1. hexagonal SrAg₅(10-10) on a monoclinic SrSiO₃(11-1) substrate: r²SCAN+rVV10 with HSE06 band edges (remark: this method failed a lab check: a barrier's change between two metals on one substrate) barrier height Φ_Bn 1.14 eV, barrier height Φ_Bp 5.32 eV
2. fcc Au(111) on an orthorhombic MgB₇(001) substrate: r²SCAN+rVV10 with HSE06 band edges (remark: this method failed a lab check: a barrier's change between two metals on one substrate) barrier height Φ_Bn 0.902 eV, barrier height Φ_Bp 1.25 eV
3. monolayer PtSe₂ contacted by TaN(110): r²SCAN+rVV10 with HSE06 band edges (remark: the sheet didn't stay whole; this method failed a lab check: a barrier's change between two contacts, against spectra) barrier height Φ_Bn 1.39 eV, barrier height Φ_Bp 0.355 eV
4. BAs(110)/Pd interface: r²SCAN with HSE06 band edges (remark: this method failed a lab check: a barrier's change between two contacts on one III–V crystal; this method failed a lab check: a barrier's change between two nitrides or other such compounds on Si or Ge) barrier height Φ_Bn 1.38 eV, barrier height Φ_Bp 0.380 eV
5. monoclinic MoO₂(010) on a cubic Li₂S(110) substrate, fit 2: r²SCAN+rVV10 with HSE06 band edges (remark: this method failed a lab check: a barrier's change between two metals on one substrate) barrier height Φ_Bn 2.42 eV, barrier height Φ_Bp 1.90 eV
6. cubic SrPd₂(100) on a tetragonal AgIn₅Se₈(001) substrate: r²SCAN+rVV10 with HSE06 band edges (remark: this method failed a lab check: a barrier's change between two metals on one substrate) barrier height Φ_Bn 0.169 eV, barrier height Φ_Bp 1.01 eV
7. WC-type MoP(10-11) on a trigonal TiS₂(0001) substrate: r²SCAN+rVV10 with HSE06 band edges (remark: this method failed a lab check: a barrier's change between two metals on one substrate) barrier height Φ_Bn 0.237 eV, barrier height Φ_Bp 0.377 eV
8. hexagonal Hf(0001) on a rhombohedral Ga₂O₃(0001) substrate: r²SCAN+rVV10 with HSE06 band edges (remark: this method failed a lab check: a barrier's change between two metals on one substrate) barrier height Φ_Bn 0.210 eV, barrier height Φ_Bp 4.42 eV